Simulation summary

Calculations on $\mathrm{Ca_{Sr}}$ (q = 0) (14-fold site) in Sr$_4$CaAl$_9$ (space group R-3m, no. 166) (28-atom simulation cell, with respect to the elemental phases) with DFT-HSE06 (remark: doubtful: it includes the strain energy of another functional's geometry) yield a formation energy of -0.03 eV.

With DFT-PBEsol, we obtain for the (101) surface of Ti6CBi2 (space group I4/mmm) (9.7 Å film) a vacuum work function of 3.98 eV.

Calculations on VTi$_3$C$_3$N (space group R3m, no. 160) with DFT-PBEsol (remark: without LO-TO splitting) yield a top zone-centre optical mode of 731 cm^-1.

Calculations on Zr$_2$Co$_2$Sn(100) surface (space group P4/mbm, no. 127) (3.5 Å thick film) with HSEsol (remark: doubtful: it includes the strain energy of another functional's geometry) yield a surface energy per unit area of 2.06 J/m².